Calculations on SiBi4Te7 (P-3m1) with rVV10 yield a Voigt–Reuss–Hill shear modulus of 21.67 GPa, an isotropic Young's modulus in the Voigt–Reuss–Hill (VRH) scheme of 53.90 GPa, an elastic constant C11 of 70.71 GPa and an elastic constant C12 of 17.32 GPa.